GGA-PBE run on ilmenite TiFeO3 (R-3) finished: crystal density = 4.793 g/cm3, mean nearest-neighbour distance = 1.936 Å, unit-cell parameter a = 5.084 Å, c lattice constant = 14.09 Å, smallest separation between any iron atom and another atom = 2.059 Å; vs lab value: density 4.8 g/cm³ (ilmenite, specific gravity), a = 5.08, c = 14.03 Å (ilmenite)
PET-OMAD-S (machine-learned potential) run on L10 PtZn finished: second-order elastic constant C44 = 80.13 GPa, Voigt-Reuss-Hill Poisson ratio ν_VRH = 0.340, polycrystalline longitudinal sound velocity = 4.221 km s⁻¹, shear sound speed (polycrystalline) = 2.081 km s⁻¹, elastic Debye temperature θD = 289.0 K